First-principles data

## CuZnW2O8 (space group P1)
r2SCAN+U results
α_V/3 (r2SCAN+U, full QHA, 300 K): 9.0 ppm/K
r²SCAN+U fraction of the positive part of CTE(300 K) compensated by modes with γ_i < 0: 1 %

## kesterite-type Cu2MgSnSe4
HSE06 with independent particles results
HSE06 high-frequency dielectric constant in the independent-particle approximation: 7.00
linear absorption coefficient at a wavelength of 248 nm from HSE06 hybrid-functional bands: 58.10 per μm

## Na2NiS2 (space group Cmc2_1, orthorhombic)
HSE06+D3 results
net magnetization: 0.00 Bohr magnetons per atom

## (0 1 0) Ag2ZnIn2S5 surface (space group Cm, monoclinic)
DFT-r2SCAN results
valence band maximum below the vacuum level: 5.64 eV